At the HSE03 level, the (100) facet of MnBaP (P4/nmm) (thickness t = 3.8 Å) (remark: doubtful) shows a spin polarisation near the Fermi level of 22.41 %.